DFT results

Within GGA-PBE, hexagonal Y5Si3C (space group P63/mcm, No. 193) (uniaxially strained by +2.4% along [1-100]) (remark: doubtful: the average over energy may be far from the value at the Fermi level itself, and can even change the other way) is found to have an electronic DOS in a window of about ±0.4 eV centered on the Fermi energy of 0.577 states/eV per atom.